{"formula": "Mo3Si (trimolybdenum silicide)", "sg": "Pm-3n", "case": "Cu diffusion via vacancies, on Mo's site, paired with a vacancy of Mo, rich limits set by the pure elements or spontaneous vacancies, ignoring other compounds", "xc": "PBEsol on r2SCAN geometries", "remark": "the same calculation in r2SCAN missed its lab check; an upper bound; diffusion in real samples may be far faster", "Mo-rich activation energy for diffusion via equilibrium vacancies [eV]": 4.03, "Si-rich activation energy for diffusion via equilibrium vacancies [eV]": 3.53}
{"formula": "TiRu", "sg": "Pm-3m", "case": "Na diffusion via vacancies, on Ti's site, paired with a vacancy of Ti, rich limits set by the pure elements or spontaneous vacancies, ignoring other compounds", "xc": "RPBE on r2SCAN geometries", "remark": "the same calculation in r2SCAN missed its lab check; may not be converged with the cell's size; an upper bound; diffusion in real samples may be far faster", "Ru-rich activation energy for diffusion via equilibrium vacancies [eV]": 4.61, "Ti-rich activation energy for diffusion via equilibrium vacancies [eV]": 6.09}